Calculated properties

SevenNet-l3i5+D3(BJ) (machine-learned potential) run on Ta2O5 (Pmmn) finished: structural energy difference relative to the Cm form = -47.33 meV/atom
DFT (PBE) run on 4H-silicon carbide, started as P63mc (remark: doubtful: it includes the strain energy of another functional's geometry) finished: structural energy difference relative to the Cm form = -267.9 meV/atom
PET-OMAD-S (machine-learned potential) run on hexagonal SiSn (P6_3/mmc, no. 194) finished: structural energy difference relative to the Cm form = 69.07 meV/atom
AM05 run on GaAlAs2 (P3m1) finished: structural energy difference relative to the Cm form = 0.23 meV/atom
r2SCAN meta-GGA run on MgZnO2 (P3m1) (remark: doubtful: it includes the strain energy of another functional's geometry) finished: structural energy difference relative to the Cm form = 0.62 meV/atom
LAK run on zinc-blende SiGe (F-43m, no. 216) (remark: doubtful: it includes the strain energy of another functional's geometry) finished: structural energy difference relative to the Cm form = 13.30 meV/atom
MACE-MPA-0 (machine-learned potential) run on hexagonal GeC (germanium carbide) (P6_3/mmc, no. 194) finished: structural energy difference relative to the Cm form = 716.5 meV/atom